Simulation summary

compound & space group & functional & hole effective density of states (Nv) at 300 K [cm^-3] & energy separation to the next valence band of the same spin [eV] & depth of the opposite-spin valence-band top below the VBM [eV] \\
\hline
Gd$_3$YV$_4$O$_{16}$ (gadolinium yttrium vanadium oxide) & C222, No. 21 & DFT-r2SCAN & 4.3e+20 & 0.00 & 0.00 \\
UEu$_2$K$_4$Ge$_4$O$_{16}$ & P$\bar{1}$, No. 2 & DFT-r2SCAN & 4.8e+20 & 0.02 & 0.49 \\